According to GGA-PBE, the (110) surface of BN (F-43m) (10.3 Å film) has a mean distance to the nearest neighbour of 1.529 Å, a distance between the film's outermost nuclei of 8.961 Å and a shortest distance between two atoms of 1.459 Å.